Simulation summary

crystal  system  method  remark  result
H2O adsorbed on the (10-15) surface of Ru precovered with 2.4 Me-amd per nm²  1.69 nm² cell, Me-amd: N,N'-dimethylacetamidinate  RPBE//rev-vdW-DF2  the same calculation in rev-vdW-DF2 missed its lab check on clean surfaces  E_ad (negative = bound) 0.07 eV
amorphous InZnO_x (In/Zn = 1/5)  O atom (bonded to 1 In and 2 Zn; 2.54 Å from the defect) at interstitial H (charge -1; as H on metal; nearest metals In at 1.8 Å, Zn at 1.8 Å, Zn at 2.8 Å, Zn at 2.9 Å and Zn at 3.0 Å)  HSE06 on r²SCAN geometries  such values missed their lab check; a learned potential made the glass; usually not the lowest form at this charge  ¹⁷O NMR quadrupolar coupling parameter C_Q 3.15 MHz
C_O point defect close to the interface of amorphous SiO2 on amorphous InGaZnO4  1.7 angstroms inside the InGaZnO4 (amorphous) from interface 1  DFT (r2SCAN)  one site in one model; one charge is only metastable; the glass itself may hold the carrier; includes a wider rearrangement of the stack; the same calculation in HSE06 missed its lab check  +2/+1 CTL referenced to the VBM of amorphous InGaZnO4 2.09 eV; +2/-1 CTL referenced to the VBM of amorphous InGaZnO4 2.11 eV
4H-silicon carbide  silicon-site aluminum complexed with silicon-site beryllium, 4H polytype, charge 0, spin 1/2, on the hexagonal site of Si and the quasi-cubic site of Si, about Cs symmetry, nucleus: C with 1 Be at 1.74 Å, 2 Si at 1.85 Å and 1 Al at 2.08 Å, 3.05 Å from the atom with the most spin  PBEsol on HSE06 geometries  the ground state is unsure; a mean over unlike nuclei or directions; may be spin-contaminated  spin-up minus spin-down electron count in the atom's Voronoi cell 0.037 electrons
Ag_i in amorphous InGaZnO4  E_F − E_VBM = E_g/2  DD-PBE0 on r²SCAN geometries  not checked against measurements; a learned potential made the glass  thermodynamically stable charge state 1 e
AlN (0001) face with adsorbed fluorine (F/top-layer Al atomic ratio = 0.75)  surface Al atom (bonded to 3 N, and to F of the adsorbate; 4.4 Å below the adsorbate-free surface's top heavy atom) beside reacted CF2 (split into C (on Al and N) and 2 × F (on Al)), 1.00 nm⁻² coverage  r²SCAN ΔSCF on r²SCAN+rVV10 geometries  its lab check passed, but had no case like this; the slab has an unscreened polarization field; other products may be lower  final-state component of the Al 2p3/2 CLS (referenced to the substrate line) 0.19 eV
amorphous In-Ga oxide (In:Ga = 1:5)  O atom (bonded to 3 Ga; 3.06 Å from the defect) at an O vacancy (charge +2; the missing O was bonded to 1 In and 2 Ga; nearest metals Ga at 1.9 Å, In at 2.2 Å, Ga at 2.3 Å, Ga at 3.2 Å and Ga at 3.3 Å)  LAK on r²SCAN geometries  such values missed their lab check; a learned potential made the glass  ¹⁷O NMR quadrupolar coupling parameter C_Q 5.06 MHz
F-covered GaAs(110) at a coverage of 17.7 F atoms/nm², starting from the clean surface  removal of one surface atom as GaF3(g), 1.35 nm^2 surface supercell  r²SCAN+rVV10  not checked against measurements; a rebuilt layer, which a real surface needn't reach; an upper bound  minimum removal energy over the sites sampled, any ligands coming from the surface 3.42 eV
Rh(MeCp) adsorbed on Rh(211) precovered with 5.6 O per nm²  cell cross-section 1.07 nm^2  r²SCAN+rVV10//rev-vdW-DF2  the same calculation in rev-vdW-DF2 missed its lab check on clean surfaces; the search may have missed a lower arrangement of the layer; the slab's lower magnetic state isn't used  formation energy, ΔE_form, using solid Rh, CH4 gas and H2 gas as references 5.26 eV
Ge(111):H with one H on every atop site  gain peak (mostly the antisymmetric N-C stretch of CH3 bonded to N) in the infrared difference spectrum (after less before, reacting groups only, field normal to the surface, 20 cm-1 line width) of the step Ge-H* + Hf(NMe2)4 → Ge-Hf(NMe2)3* + HNMe2, supercell cross-section 1.2 nm²  r²SCAN+rVV10  not checked against measurements; the product may have lower forms  IR band strength gained per cell, quoted for a single line with the same peak height 11 km/mol
wurtzite zinc oxide  zinc-site sodium complexed with a vacant oxygen site, net magnetization 1 μB (q = 0), 0 μB (q = -1)  HSE06 + one-dimensional multiphonon theory  one charge is never the lowest (negative U); other routes probably dominate; such values missed their lab check badly, and real capture can be far faster  σ_p (direct multiphonon, 300 K, q = -1) 1.1e-17 cm²; σ_p (direct multiphonon, 150 K, q = -1) 2.3e-18 cm²; σ_p (direct multiphonon, 450 K, q = -1) 3.7e-17 cm²; direct multiphonon rate coefficient for hole capture at room temperature into the defect with initial charge q = -1 9.7e-11 cm³/s; apparent activation energy E_σ for hole capture at charge -1, from the cross-section near 300 K 0.07 eV
reaction Ir(MeCp)(cod)* + H* → Ir(cod)* + MeCpH* on Ir(211)  MeCpH: 1-methylcyclopentadiene, cod: 1,5-cyclooctadiene  harmonic transition-state theory on rev-vdW-DF2  this method missed its lab check on barriers; an adsorbate's ring lies on the surface, and has nearly left its metal; a much lower path may exist  log10 k_fwd (s⁻¹ per site, unit coverages) at 200 °C -2.0; log10 k_fwd (s⁻¹ per site, unit coverages) at 300 °C 0.8; log10 k_fwd (s⁻¹ per site, unit coverages) at 400 °C 2.7